{"formula": "free-standing Hf0.5Zr0.5O2 slab (parent phase: tetragonal P42/nmc, orientation: (001), cation layers: 6)", "case": "Miller indices referred to a 3.6 × 3.6 × 5.2 Å cell, alternating Hf and Zr planes, clean surface", "xc": "r²SCAN+rVV10", "remark": "not checked against measurements", "tensile (+) or compressive (−) surface stress along the cell's 5.06 Å axis [N/m]": 2.04, "surface stress σ_s perpendicular to the 5.06 Å cell vector (negative if compressive) [N/m]": 2.13, "surface shear stress magnitude along the 5.06 Å cell vector [N/m]": 5.99}
{"formula": "slab model of the orthorhombic Pca21 ZrO2 (100) surface (free-standing, 6 cation layers)", "case": "top and bottom surfaces each with 3 adsorbed H2O per 26 Å² cell, polar direction c", "xc": "r²SCAN+rVV10", "remark": "not checked against measurements", "tensile (+) or compressive (−) surface stress along the cell's 5.06 Å axis [N/m]": 0.01, "surface stress σ_s perpendicular to the 5.06 Å cell vector (negative if compressive) [N/m]": -1.68, "surface shear stress magnitude along the 5.06 Å cell vector [N/m]": 0.42}